Q: What does GGA-PBEsol give for the (110) surface of cubic AlY2Zn (Fm-3m) (thickness t = 12.6 Å)?
A: The workfunction is 3.7 eV.